Simulation summary

Task: estimate the HSE06 result for ZnCdTeSe in P4/mmm.
Answer: calculated band gap 0.00 eV

Q: What does PBEsol give for CrFeIr$_2$ in Pmmm ((001)-plane biaxial strain: +1%) (remark: doubtful)?
A: The calculated band gap is 0.00 eV.

Q: What does r2SCAN+D3(BJ) give for Se3S2 in Cc?
A: The calculated band gap is 1.64 eV.

Q: What does PBEsol give for KSbF6 in Fm-3m (+1.5% uniaxial strain along [001])?
A: The calculated band gap is 5.35 eV.